Within DD-r²SCANH, Mg8Si3GeO16 in Pm is found to have a calculated band gap of 8.30 eV.

Within HISS, Ca6Al2O in Fm-3m (in the Ca6In2O lattice) is found to have a calculated band gap of 0.00 eV.